[r²SCAN+rVV10, averaged at 300 K] layered antiperovskite Na4OI2: ⟨m_h*⟩ = 6.22 m₀
[r²SCAN+rVV10, averaged at 300 K] ordered AgI0.5Cl0.5 (space group P3m1): ⟨m_h*⟩ = 1.11 m₀
[r²SCAN+rVV10, averaged at 300 K] K2AuScI6 (space group P4/mmm): ⟨m_h*⟩ = 0.68 m₀
[r²SCAN, averaged at 300 K] AgP8I (space group Pc): ⟨m_h*⟩ = 0.39 m₀